Calculated properties

DFT-PBEsol gives trigonal Co2Al3 intermetallic [#164] (remark: without LO-TO splitting) a highest Γ-point phonon frequency of 392 1/cm.
DFT (r2SCAN) gives rhombohedral PbSnSSe [#160] (remark: doubtful: the cells may differ in a second way, such as a distortion that only some of them made, so their differences needn't come from the stated change; without LO-TO splitting) a highest Γ-point phonon frequency of 228 1/cm.
DFT (r2SCAN) gives Sn6STe5 [P-3m1] (at 1 GPa) (remark: without LO-TO splitting) a highest Γ-point phonon frequency of 185 1/cm.
DFT (r2SCAN) gives orthorhombic In2PAs [#26] (remark: without LO-TO splitting) a highest Γ-point phonon frequency of 316 1/cm.
DFT-PBEsol gives cubic ZrTaHf2 intermetallic [#225] (remark: without LO-TO splitting) a highest Γ-point phonon frequency of 152 1/cm.
rVV10 predicts that BiAsSe3 [R3m] (at 1 GPa) (remark: without LO-TO splitting) has a highest Γ-point phonon frequency of 202 1/cm.
DFT (r2SCAN) gives hexagonal BaCdOPo [#186] (under biaxial strain of +2.25% in the (10-10) plane, other dimensions fixed) (remark: without LO-TO splitting) a highest Γ-point phonon frequency of 480 1/cm.
HISS+SOC gives trigonal SrAg2S2 (strontium silver sulfide) [#164] (remark: without LO-TO splitting) a highest Γ-point phonon frequency of 260 1/cm.
hybrid DFT (HSE06) predicts that trigonal NaLiBe2Sb2 (sodium lithium beryllium antimonide) [#164] (+2.4% [11-20] uniaxial strain) (remark: without LO-TO splitting) has a highest Γ-point phonon frequency of 490 1/cm.
DFT-PBEsol predicts that rhombohedral sodium hexafluoroarsenate (NaAsF6) [#148] (remark: without LO-TO splitting) has a highest Γ-point phonon frequency of 669 1/cm.
hybrid DFT (HSE06) predicts that CaYLiS3 [C2/m] (remark: without LO-TO splitting) has a highest Γ-point phonon frequency of 410 1/cm.
DFT-PBEsol gives monoclinic Cd2HgZnTe4 (cadmium mercury zinc telluride) [#8] (remark: without LO-TO splitting) a highest Γ-point phonon frequency of 174 1/cm.